Simulation summary

Compound; System; Theory; Remark; Shortest bond length Ni-Si [Å]; Longest bond length Ni-Si [Å]; Bond length Ni-C (to the adsorbate) [Å]; Bond length Ni-Co (to the adsorbate) [Å]
bare NiSi(010), in the setting Pnma, whose b is the shortest axis; "surface Ni atom (bonded to 4 Si, and to C and Co of the adsorbate; level with the adsorbate-free surface's top heavy atom) beside intact adsorbed CoCp(CO)2, coverage 0.89 per nm²"; r²SCAN+rVV10; "the thin slab distorts; the surface is metastable, as it has a lower form; partly dissociated, with a bond stretched by over 18%; a bond of the surface opens"; 2.24; 2.36; 1.90; 2.44